Calculated properties

| compound | theory | remark | result |
|---|---|---|---|
| hydrogen transfer from cyclo[CCCHCHCH]* to the Sc/Si-terminated ScSi(010) surface (forming cyclo[CCCCHCH]* + H*, axes c < a < b) | optB88-vdW//rev-vdW-DF2 | the same calculation in rev-vdW-DF2 missed its lab check; the barrier may be too low, as DFT didn't follow the whole path | activation barrier from the adsorbed reactant 1.38 eV |
| elementary step WOF2* + * → WOF* + F* on W(110) | RPBE//rev-vdW-DF2 | - | activation barrier from the adsorbed reactant 0.10 eV; energy of the transition state relative to the gas-phase reactant -3.51 eV |